Compound, Symmetry, Case, Method, Result
W4SiC3, "Fmm2, no. 42", -, DFT (LDA), "near-Fermi-level density of states (DOS, window half-width ≈ 0.4 eV) 0.262 states/eV per atom"
YRu2GeAs, I4mm, -, DFT (r2SCAN), "near-Fermi-level density of states (DOS, window half-width ≈ 0.4 eV) 0.376 states/eV per atom; maximum zone-centre phonon frequency ω_max of the modelled cell 293.5 1/cm"
Ta2Sn2S7Se, "P3m1, no. 156", uniaxial [11-20] strain of +1.5%, DFT (LDA), "near-Fermi-level density of states (DOS, window half-width ≈ 0.4 eV) 0.325 states/eV per atom"
Zr2PSe2, C2/m, -, optPBE-vdW, "near-Fermi-level density of states (DOS, window half-width ≈ 0.4 eV) 0.334 states/eV per atom; maximum zone-centre phonon frequency ω_max of the modelled cell 358.9 1/cm"